compound, symmetry, system, functional, computed band gap [eV]
hexagonal FeTaS₄, "P-6m2, hexagonal", "+4.5% biaxial strain in (0001), no Poisson relaxation", WC, 0.00
trigonal TaWAl₂N₄, "P3m1, trigonal", -, r²SCAN+rVV10, 0.00